compound & space group & method & density of electronic states g(E) within roughly 0.4 eV on either side of the Fermi level [states/eV per atom] \\
\hline
RuIr6Ga & P4/mmm & r²SCAN+D3(BJ)+SOC & 0.668 \\